First-principles data

| formula | symmetry | method | atomic volume [Å³/atom] |
|---|---|---|---|
| In4Ge5Se4Br2 | R-3m, no. 166 | r2SCAN+rVV10 | 27.7 |